First-principles data

With HSE06, we obtain for a substitutional Ni atom in carbon (Fd-3m) (charge +1, spin 1/2, about C2v symmetry, nucleus: C with 3 C at 1.51 to 1.52 Å and 1 Ni at 1.78 Å, 1.78 Å from the atom with the most spin, mean of 2 alike) a principal ¹³C hyperfine coupling constant of smallest magnitude of -4.29 MHz, a ¹³C hyperfine tensor eigenvalue with the second-largest absolute value of -7.16 MHz, a largest-magnitude principal component of the carbon-13 HFC tensor of -10.6 MHz and a part of the ¹³C hyperfine constant a_iso due to core-electron spin polarization of 2.31 MHz.